Computed values

Crystal & System & Theory & Remark & gas insertion energy E_ins (w.r.t. the free gas, negative for binding) [eV] \\
\hline
SiO₂ glass of ordinary density modelled by the bond-switching method & one H2O molecule, at one cell's lowest site, centred 2.93 Å from the nearest atom of the undisturbed glass, closest contact H to O 2.04 Å & r2SCAN on r2SCAN+rVV10 geometries & not checked against measurements; the glass is a bond-switching model & -0.38 \\
amorphous SiOCN with 11% H (modelled as Si40O40N18C10H14) & one N2 molecule, at one cell's lowest site, centred 2.78 Å from the nearest atom of the undisturbed glass, closest contact N to H 2.70 Å & r2SCAN on r2SCAN+rVV10 geometries & not checked against measurements; the glass is a bond-switching model; for the intact gas, which may also react with the glass & -0.04 \\